HfZrS4 (space group P-3m1) by MN12-SX => computed band gap 1.85 eV
Na2CaPbCl6 (space group R3) by r²SCAN => computed band gap 4.82 eV